- hydroxylated α-cristobalite SiO2(101) (single silanols, 4.9 OH/nm²), C atom (in C12H30HfN3; bonded to 3 H and C; one of 6 alike) of the adsorbed product of the step O-H* + Hf(NEt2)4 → O-Hf(NEt2)3* + HNEt2, coverage 0.61 per nm²: HSE06 ΔSCF on r²SCAN+rVV10 geometries (remark: not checked against measurements; the product may have lower forms) core-level C 1s binding-energy shift (relative to C bonded to 3 H and C in gaseous Hf(NEt2)4) -0.16 eV